Computed values

According to PBEsol on HSE06 geometries, a Si-on-Hf substitution in o-hafnium oxide in Pca2$_1$, #29 (charge +1, spin 1/2, about C1 symmetry, nucleus: Hf with 7 O at 2.04 to 2.32 Å, 3.54 Å from the atom with the most spin) (remark: the electron may be partly the host's own; the isotropic part lacks core polarization) has an isotropic ¹⁷⁷Hf hyperfine coupling a of -6.02 MHz and an axial ¹⁷⁷Hf hyperfine coupling b (A∥ = a + 2b) of 0.15 MHz.

According to r²SCAN, the C-C pair (interstitial C) in Cu in Fm-3m (108-site supercell, 4.38 Å apart, sharing no host neighbours, each C beside 6 Cu) (remark: not checked against measurements; may not be converged with the k-mesh) has a binding energy (positive if they attract) of 0.014 eV.

According to PBEsol, AlN (wurtzite), Nd content 8.33% of cation sites (stress-free, one quasi-random Al44Nd4N48 cell, uniform polarization reversal through the layered hexagonal structure) (remark: not checked against measurements) has a switching barrier of 214.8 meV per formula unit, an energy of the reversed state relative to the start, with the dopants left in place of 0.9 meV per formula unit and a spontaneous polarization (half the charge switched along c) of 126.1 μC/cm².

At the HSE06 level, an interstitial F atom in zinc-blende Si$_{0.5}$Ge$_{0.5}$ (an ordered alloy, charge 0, spin 1/2, about Cs symmetry, nucleus: Ge with 1 F at 2.20 Å and 3 Si at 2.36 Å, with the most spin) (remark: this charge is never the stable one; the isotropic part lacks core polarization) shows a principal ⁷³Ge hyperfine value (smallest in size) of -61.8 MHz, a principal ⁷³Ge hyperfine value (middle in size) of -61.8 MHz and a principal ⁷³Ge hyperfine value (largest in size) of -111 MHz.

According to RPA@PBEsol//r2SCAN+rVV10, H$_2$O adsorbed on Ru(0001)-(2×2)-O with 0.25 ML O in hcp hollows (coverage 0.99 per nm², intact) (remark: not checked against measurements) has an adsorption energy (negative if bound) of -0.77 eV.

According to RPBE//r2SCAN+rVV10, the etch step *WCl3 + *Cl → WCl4(g) (the W is an adatom, and takes Cl from the terrace) on W(110) whose terrace holds 0.9 Cl atoms per nm² (1.13 nm² cell) (remark: not checked against measurements; a structure isn't fully relaxed; the open-shell product is less sure) has a desorption energy of the gaseous product (from its lowest adsorbed form found) of 3.29 eV.

At the LAK on r2SCAN geometries level, a Ga atom (neighbours O at 1.86, 1.88 and 1.88 Å; H at 1.57 Å; nearest metal Zn at 2.94 Å; 1.57 Å from the defect) at an O vacancy holding one H (charge -1; as H on metal; the missing O was bonded to 2 Ga and 2 Zn; nearest metals Ga at 1.8 Å, Zn at 2.5 Å, Ga at 2.9 Å, In at 3.3 Å and Zn at 3.5 Å) in amorphous InGaZnO4 of low density (5.24 g/cm³) (remark: such values missed their lab check; a learned potential made the glass; it may ionize in a larger cell; metals trap two of the electrons, and in HSE06 such forms are almost never as stable as charge +1; includes a lasting rearrangement of the glass; the sign means little, as η is near 1) shows a quadrupole coupling C_Q of ⁷¹Ga of -18.4 MHz and a field-gradient asymmetry η of 0.91.

According to rev-vdW-DF2, incoming H atom adsorbed on Mo(110) with 2.7 N(CH$_3$)$_2$ per nm² already on the surface (1.12 nm² cell) has a shortest bond from adsorbate H to surface Mo of 1.93 Å.